compound & space group & system & method & remark & result \\
\hline
Hf in place of Nb at the 180° domain wall on (11-20) in R3c LiNbO3 & - & the Y wall, charge -1, defect at (0.5, 0.5, 0.5) of the non-polar parent's rhombohedral cell, one defect per 82 Å² of wall & r2SCAN+rVV10 & not checked against measurements & barrier to domain-wall motion in the defect-free reference, same wall area 0.212 eV \\
Ru(CH3C(CH2)CH3)Cl3 adsorbed on Al-terminated RuAl(100) & - & - & rev-vdW-DF2 & this method missed its lab check & formation energy taking Ru(s), CH4(g), HCl(g) and H2(g) as the reference states -1.49 eV \\
CF2C(O)CHC(CF)O adsorbed on Cu(111) & - & - & optB88-vdW//rev-vdW-DF2 & the same calculation in rev-vdW-DF2 missed its lab check & formation energy relative to H2O(g), CH4(g), HF(g) and H2(g) 10.41 eV \\
clean CoSi2(111) surface with Si–Co–Si trilayer termination & - & surface Si atom (bonded to 3 Co and 3 Si, and to O of the adsorbate; 0.1 Å above the adsorbate-free surface's top heavy atom) beside intact adsorbed acetone, adsorbed at an areal density of 0.91/nm² & RPBE ΔSCF on r2SCAN+rVV10 geometries & its lab check passed, but had no case like this; a bond of the surface opens & binding energy of the Si 2p3/2 photoemission line (zero at the Fermi level, calibrated using one measured line) 99.54 eV; Si 2p3/2 relative binding energy (substrate line set to zero) 0.04 eV \\
gaseous SiMe2(OSiMe3) & - & name: dimethyl(trimethylsiloxo)silicon & ωB97M-V//ωB97X-D3(BJ) & not checked against measurements & vertical ionisation energy (VIE) 6.94 eV; adiabatic ionization energy 5.61 eV; EA_vert 0.35 eV; adiabatic electron affinity 1.14 eV; vertical photodetachment energy of the anion 1.78 eV \\
gaseous Ru(CO)(PF3) & - & name: carbonyl(trifluorophosphine)ruthenium & ωB97M-V//ωB97X-D3(BJ) & - & Ru 4d contribution to the orbital occupied by the extra electron at the optimized anion geometry 54 %; P 3p contribution to the orbital occupied by the extra electron at the optimized anion geometry 11 %; C 2p contribution to the orbital occupied by the extra electron at the optimized anion geometry 8 %; P 3s contribution to the orbital occupied by the extra electron at the optimized anion geometry 6 %; O 2p contribution to the orbital occupied by the extra electron at the optimized anion geometry 6 %; C 2s contribution to the orbital occupied by the extra electron at the optimized anion geometry 4 % \\
gas-phase reaction Pd(hfac)2 + HF → PdF(hfac) + Hhfac & - & hfac: hexafluoroacetylacetonato & ωB97M-V//PBE0-D3(BJ) & not checked against measurements & enthalpy change of the reaction at 298 K 169.5 kJ mol⁻¹; Gibbs free energy of reaction at 298 K and 1 bar 145 kJ mol⁻¹; Gibbs free energy of reaction at 500 K and 1 bar 127 kJ mol⁻¹; Gibbs free energy of reaction at 700 K and 1 bar 110 kJ mol⁻¹ \\
dissociation step *CNC(CH2)NC → *CH2CNC + *CN on the (111) facet of Ni & - & - & harmonic transition-state theory on rev-vdW-DF2 & this method missed its lab check on barriers & log₁₀ of the forward rate constant k_f (s⁻¹) at 200 °C -1.5; log₁₀ of the forward rate constant k_f (s⁻¹) at 300 °C 1.0; log₁₀ of the forward rate constant k_f (s⁻¹) at 400 °C 2.8; log₁₀(k_−1/s⁻¹), reverse step, per site with θ = 1 for each reacting adsorbate, T = 300 °C 7.0 \\
hexagonal La2O3 & No. 164 & Nb_La, using elemental reference phases for the atomic chemical potentials & HSE06 & a hybrid suits this metal reservoir poorly; not checked against measurements & defect formation energy at mid-gap 1.68 eV; lowest-formation-energy charge state at midgap 2 e; formation energy in the +2 charge state with the Fermi level at the valence band maximum -3.59 eV; formation energy in the +1 charge state with the Fermi level at the valence band maximum 0.22 eV; formation energy in the -1 charge state with the Fermi level at the valence band maximum 8.77 eV; formation energy in the -2 charge state with the Fermi level at the valence band maximum 13.78 eV \\
gas-phase dissociation GaMe2(CH2SiMe3)⁻ → GaMe2⁻ + CH2SiMe3 & - & - & ωB97M-V//ωB97X-D3(BJ) & not checked against measurements; the ion is at best metastable & D(0 K) 2.28 eV \\
monoclinic InGaZnO4 & No. 10 & V_O–V_In, Ga and Zn ordered in rows, charge 0, spin 1/2, on the In site with 6 O at a mean 2.19 Å and the O site with 3 In and 1 Zn at a mean 2.12 Å, about Cs symmetry, nucleus: Ga with 5 O at 1.87 to 2.16 Å, 3.71 Å from the atom with the most spin, mean of 2 alike & HSE06 & the isotropic part lacks core polarization & Fermi contact term for ⁶⁹Ga -2.93 MHz; axial hyperfine coupling constant b of ⁶⁹Ga (with A∥ = a + 2b) 0.37 MHz \\
reaction Cu(hfac)* + H* → Cu* + Hhfac* on Al-terminated θ-CuAl2(001) & - & Hhfac: hexafluoroacetylacetone (enol), hfac: hexafluoroacetylacetonate & r2SCAN+rVV10//rev-vdW-DF2 & the same calculation in rev-vdW-DF2 missed its lab check; a lower path, on which other bonds change too, may exist & E_act vs. separately adsorbed reactants 1.63 eV \\
CH3CH2CH3* dissociation to CH3CH2CH2* + H* at the (0001) surface of ruthenium & - & - & rev-vdW-DF2 & this method missed its lab check & reaction barrier measured from the adsorbed reactant 0.65 eV; E_a,app (from the gas-phase reactant) 0.24 eV \\
2H-MoS2 & P63/mmc & interstitial K & r2SCAN+rVV10 with HSE06 band edges + a hydrogenic model with r2SCAN's band mass & a lower state may be missing & (1+/0) CTL above the VBM 1.39 eV; (1+/0) CTL below the CBM 0.09 eV \\
CCCHCC adsorbed on Al/Co-terminated CoAl(110) & - & - & rev-vdW-DF2 & this method missed its lab check & formation energy relative to CH4(g) and H2(g) 6.93 eV \\
α-Al2O3 (0001) (hydroxylated, bridging OH: 15.3 nm⁻²) & - & Hf atom (in C12H30HfN3; bonded to 3 N, and to 3 O of the surface) of the adsorbed product of the step O-H* + Hf(NEt2)4 → O-Hf(NEt2)3* + HNEt2, adsorbed at an areal density of 0.73/nm² & PBEsol ΔSCF on r2SCAN+rVV10 geometries & not checked against measurements; the product may have lower forms; less sure for a transition metal in a compound & core-level Hf 4f7/2 binding-energy shift (relative to Hf bonded to 4 N in gaseous Hf(NEt2)4) -0.63 eV \\
adatom of iridium on the Ir–Si-terminated (010) facet of IrSi in the MnP structure & - & unreconstructed & r2SCAN + transition-state theory with r2SCAN vibrations & this method missed its lab check on pure metals' adatoms; the perfect crystal would probably distort at 0 K; may include the magnetism of the slab's underside; uses lower magnetic states in which it wasn't relaxed; this ideal face wouldn't be stable in equilibrium; the crystal distorts easily, so it may depend on the cell & log10[D_d (cm²/s)] along [100] at T = 300 °C -13.7 \\
[Ru(NO3)(H2O)5]2+ in water & - & octahedral, doublet, ligand bound by 1 O; ligand, in any protonation state: nitrate & ωB97M-V/SMD//B3LYP-D4 with no outer waters & - & highest occupied MO energy -10.538 eV; LUMO energy level (E_LUMO, potentially a diffuse state) -1.786 eV; gas-to-solution transfer energy (continuum solvent model) -1042.4 kJ mol⁻¹; dipole moment (origin at the center of mass) 20.45 D \\
reaction of HF with Sn(OH)3–OSn(OH)3 (model compound for SnO2) that cleaves the Sn–O linkage in aqueous solution & - & microsolvated by 4 additional H2O, etchant at 1 M, associative route (new group binds the metal first), not the lowest identified & ωB97M-V/C-PCM//B3LYP-D4 & this method missed its lab check; the metal has fewer neighbors than in many solids, so may react far more easily than its film; the metal may hold too few waters; ωB97M-V's barriers on metals are below measured ones; forms with a further bridge, which can be much lower, were left out & Δ‡G at 25 °C (greatest increase from the reactants or any preceding local minimum) 64.1 kJ mol⁻¹ \\
tetragonal Y2CdGe2 & No. 127 & r2SCAN-relaxed structure & LAK + Boltzmann transport with a constant relaxation time & the same calculation in r2SCAN missed its lab check on Hall coefficients for a constant mean free path; a component's sign depends on the scattering that is assumed & ordinary R_H (B ∥ a, B → 0, 295 K) 0.895 ×10⁻¹⁰ m³/C; low-field ordinary Hall coefficient R_H at 295 K for B ∥ c 25.6 ×10⁻¹⁰ m³/C; direction-averaged ordinary low-field Hall coefficient R_H at 295 K (negative for electrons) 9.14 ×10⁻¹⁰ m³/C \\
AlN & P63mc & ordered alloy with Be on 1 of 8 Al sites, wurtzite structure, neutral Al7BeN8 cell of symmetry P3m1, in tension along [0001], other stresses relaxed & r2SCAN & - & transverse strain along [2-1-10] at 1% tensile strain -0.3 %; transverse strain along [2-1-10] at 2.5% tensile strain -0.7 %; transverse strain along [2-1-10] at 5% tensile strain -1.2 %; transverse strain along [2-1-10] at 7.5% tensile strain -1.5 %; transverse strain along [2-1-10] at 8.8% tensile strain -1.7 %; transverse strain along [2-1-10] at 10% tensile strain -1.8 % \\
P42/nmc-phase Hf0.5Zr0.5O2 whose cation sites are 9.38% Ca and whose O sites are 4.69% vacant, the vacancies compensating the dopant & - & stress-free, Zr15Hf14Ca3O61 SQS supercell, one configuration & HSE06 & not checked against measurements; the tetragonal cell is distorted, and is tetragonal only on average; nearer to cubic than to tetragonal & smallest of the three pseudocubic lattice parameters 5.119 angstrom; intermediate pseudo-cubic cell parameter 5.125 angstrom; long-axis lattice parameter of the pseudocubic cell 5.131 angstrom \\
GaN & - & C_i & r2SCAN with HSE06 band edges & a lower state may be missing & lowest value of q among the stable charge states -1 e \\
N2H4 on θ = 0.5 ML O (threefold hollows, 2×1) on Mo(110) & - & undissociated, 0.89 molecules/nm² & r2SCAN+rVV10 & - & total Bader charge summed over the adsorbate atoms, net of nuclear charge 0.18 e; ΔWF on adsorption -1.31 eV \\